First-principles data

Q: What does HSE06 give for ZrTi3Te8 (space group R-3m)?
A: The calculated band gap is 0.00 eV.

Task: estimate the HSE06 result for KAuH2 (space group Pnma).
Answer: calculated band gap 3.04 eV

Task: estimate the r²SCAN result for Y8CuGe5 (space group I-4).
Answer: calculated band gap 0.00 eV

Task: estimate the HSE06 result for Rb2NaWF6 (space group Fm-3m, No. 225).
Answer: calculated band gap 3.22 eV

Q: What does HSE06 give for CsCeS2 (space group R-3m, No. 166)?
A: The calculated band gap is 2.83 eV.

Task: estimate the HSE06 result for Cs2BO2(OH) (space group Pnma).
Answer: calculated band gap 4.74 eV

Q: What does HSE06 give for Mo3N2 (space group R-3c, No. 167)?
A: The calculated band gap is 0.00 eV.

Q: What does r²SCAN give for CaYNi2Al4 (space group Amm2, No. 38)?
A: The calculated band gap is 0.00 eV.

Q: What does HSE06 give for Cs2KYbBr6 (space group Fm-3m, No. 225)?
A: The calculated band gap is 2.83 eV.

Task: estimate the HSE06 result for Lu2ThS3 (space group P-3m1, No. 164).
Answer: calculated band gap 0.00 eV

Q: What does HSE06 give for EuTiSbO6 (space group P312, No. 149)?
A: The calculated band gap is 3.18 eV.

Task: estimate the HSE06 result for LiCePa2Se4 (space group P2/m, No. 10).
Answer: calculated band gap 0.00 eV

Q: What does HSE06 give for PbCrPa2O8 (space group Cmmm, No. 65)?
A: The calculated band gap is 0.72 eV.

Q: What does r²SCAN give for Lu2FeGa8 (space group P4/mmm, No. 123)?
A: The calculated band gap is 0.00 eV.

Task: estimate the HSE06 result for Tb5C2Br9 (space group P21/c, No. 14) (remark: 4f levels left out).
Answer: calculated band gap 1.28 eV

Q: What does r²SCAN give for RhCu2Zn (space group I-4m2, No. 119)?
A: The calculated band gap is 0.00 eV.

Q: What does HSE06 give for KNa4BiO5 (space group C2/m, No. 12)?
A: The calculated band gap is 2.31 eV.

Task: estimate the r²SCAN result for Ce3Ni2Si8 (space group Cmmm, No. 65).
Answer: calculated band gap 0.00 eV

Task: estimate the HSE06 result for Ba2CoRhO6 (space group I4/mmm, No. 139).
Answer: calculated band gap 0.00 eV

Q: What does HSE06 give for C6H18Cl2N6Pt (space group P21/c, No. 14)?
A: The calculated band gap is 4.28 eV.

Task: estimate the r²SCAN result for Y2Pt (space group Pnma, No. 62).
Answer: calculated band gap 0.00 eV

Q: What does HSE06 give for CuZrNS (space group R-3m, No. 166)?
A: The calculated band gap is 1.44 eV.

Q: What does r2SCAN+rVV10 give for KCuTiBr6 (space group C2, No. 5)?
A: The calculated band gap is 0.84 eV.

Task: estimate the HSE06 result for Fr2In(IO3)6 (space group R-3, No. 148).
Answer: calculated band gap 0.00 eV

Task: estimate the HSE06 result for C10H16N6NiO6 (space group P21/c, No. 14).
Answer: calculated band gap 3.05 eV

Task: estimate the HSE06 result for BaZnAs2 (space group Cmcm, No. 63).
Answer: calculated band gap 0.00 eV

Task: estimate the r²SCAN result for Hf3GeP2 (space group Immm, No. 71).
Answer: calculated band gap 0.00 eV

Q: What does r²SCAN give for ZnP2O6 (space group Cc, No. 9)?
A: The calculated band gap is 5.65 eV.

Task: estimate the r2SCAN+rVV10 result for Rb2Sc2HfTe6 (space group C2/m).
Answer: calculated band gap 0.78 eV

Q: What does HSE06 give for ZnRhF5 (space group C2/c, No. 15)?
A: The calculated band gap is 3.23 eV.

Q: What does HSE06 give for Rb2Y2UTe6 (space group C2/m, No. 12)?
A: The calculated band gap is 1.93 eV.

Task: estimate the r²SCAN result for BaLuF5 (space group C2/c, No. 15).
Answer: calculated band gap 7.71 eV